Calculated properties

formula  symmetry  system  functional  result
orthorhombic Zr4PtGa3  No. 25  Pd_Pt, 1 in every 4 substituted  BEEF-vdW  density of states within about 0.4 eV of the Fermi level 0.801 states/eV per atom
tetragonal Pd5SnGe  No. 123  Pd_Sn^{0}, cell size N_atoms = 28  BEEF-vdW  density of states within about 0.4 eV of the Fermi level 0.389 states/eV per atom
tetragonal BaAuZn2Ge  No. 107  V_Zn^{0}, cell size N_atoms = 25  PBEsol  density of states within about 0.4 eV of the Fermi level 0.377 states/eV per atom
cohenite (iron carbide)  -  -  r2SCAN  density of states within about 0.4 eV of the Fermi level 0.580 states/eV per atom; spin polarisation near the Fermi level -39.57 %; largest spin moment on one atom 2.532 μB
hexagonal Ni6In2BiSb  No. 187  Sb_In^{0}, cell size N_atoms = 30  HSE06  density of states within about 0.4 eV of the Fermi level 0.387 states/eV per atom
rhombohedral Nb2AuC  No. 166  Cu_Au, 1 in every 7 substituted  HSEsol  density of states within about 0.4 eV of the Fermi level 0.407 states/eV per atom
monoclinic Zr4Nb2C3N3  No. 12  Bi_Zr, 1 in every 12 substituted  PBEsol  density of states within about 0.4 eV of the Fermi level 0.279 states/eV per atom
cubic Nb3In  No. 223  Zr_Nb, 1 in every 24 substituted  HSE06  density of states within about 0.4 eV of the Fermi level 0.938 states/eV per atom
trigonal HfTiP  No. 157  V_P^{0} (next to 6 Hf and 3 Ti), cell size N_atoms = 27  EV93  density of states within about 0.4 eV of the Fermi level 0.707 states/eV per atom
trigonal Mg3Y3PtPd2  No. 157  Ag_Mg, 1 in every 9 substituted  HISS  density of states within about 0.4 eV of the Fermi level 0.553 states/eV per atom
monoclinic zirconium disilicide  No. 11  -  HSE06  density of states within about 0.4 eV of the Fermi level 0.233 states/eV per atom
monoclinic Ti7CuAl6  No. 10  O_i^{0}, cell size N_atoms = 28  HSE06  density of states within about 0.4 eV of the Fermi level 0.582 states/eV per atom
NiCu4  I4/mmm  neutral Ni vacancy, 25-atom cell  PBEsol  density of states within about 0.4 eV of the Fermi level 0.553 states/eV per atom; net spin moment of the cell 0.083 μB; largest spin moment on one atom 0.020 μB; spin polarisation near the Fermi level -6.06 %
Mo6PtNi  P4/mmm  neutral Mo-on-Pt antisite, 32-atom cell  AM05  density of states within about 0.4 eV of the Fermi level 0.943 states/eV per atom
Y2Ir4GaGe3  P-4m2  neutral Ge vacancy (4-fold site), 30-atom cell  r2SCAN  density of states within about 0.4 eV of the Fermi level 0.409 states/eV per atom
Hf2ZrFe4Ge4  C2/m  -  rVV10  density of states within about 0.4 eV of the Fermi level 0.894 states/eV per atom; spin polarisation near the Fermi level -34.60 %; largest spin moment on one atom 1.493 μB
TaSe2  P-6m2  -  rVV10  density of states within about 0.4 eV of the Fermi level 0.691 states/eV per atom
Sr2AuGa4Ge3  P-4m2  Ag substituting for Au, 1 in 4  HSE06  density of states within about 0.4 eV of the Fermi level 0.274 states/eV per atom
orthorhombic Nb2RuPd5  No. 55  V_Ru^{0}, cell size N_atoms = 32  r2SCAN  density of states within about 0.4 eV of the Fermi level 0.712 states/eV per atom
Sc2V2GeSi  P4mm  Sb substituting for Ge, 1 in 4  r²SCAN+D3(BJ)-ATM  density of states within about 0.4 eV of the Fermi level 0.615 states/eV per atom; spin polarisation near the Fermi level 2.87 %; net spin moment of the cell 4.851 μB; largest spin moment on one atom 0.280 μB
tetragonal IrIn3  No. 136  -  r2SCAN  density of states within about 0.4 eV of the Fermi level 0.289 states/eV per atom
orthorhombic ScTi3  No. 59  Sc_Ti^{0} (site 1 of 2), cell size N_atoms = 32  SCAN+rVV10  density of states within about 0.4 eV of the Fermi level 1.161 states/eV per atom
Sc3Co2Zn3  P31m  Al substituting for Zn, 1 in 9  PBEsol  density of states within about 0.4 eV of the Fermi level 0.802 states/eV per atom
hexagonal ZrIrSn  No. 190  -  HSE03  density of states within about 0.4 eV of the Fermi level 0.289 states/eV per atom